Computed values

| formula | symmetry | system | method | remark | result |
|---|---|---|---|---|---|
| tetragonal Pd2Ta5 | I4/mmm | - | r2SCAN | - | formation enthalpy -0.23 eV/atom |
| orthorhombic Ni2Se | Cmcm | (010) surface plane | r2SCAN | - | r2SCAN-calculated energy of nondissociative adsorption of NH3 -0.10 eV |
| CoOs | Pmma | - | r2SCAN | - | magnetic moment 0.00 μB/atom |
| tetragonal Co2YB2 | I4/mmm | (105) surface plane, no spin | r2SCAN | - | E_vac − EF 3.30 eV |
| monoclinic NbKOI4 | C2 | - | HSE06 | - | theoretical energy band gap 1.39 eV |
| cubic RuTm | Pm-3m | - | r2SCAN | 4f moments left out | magnetic moment 0.00 μB/atom |
| Ce2Te5 | Cmcm | - | r2SCAN+rVV10 | - | density ρ 6.96 g/cc; E_compound − E_competing phases 4 meV atom⁻¹; cohesive energy of the solid 4.35 eV/atom; N(EF) 0.33 per eV per atom |
| cubic TlI | - | - | an optimally tuned hybrid (PBE-based, with a spin-orbit correction) | - | theoretical difference between the minimum direct gap and the fundamental gap with the optimally tuned hybrid functional 0.96 eV |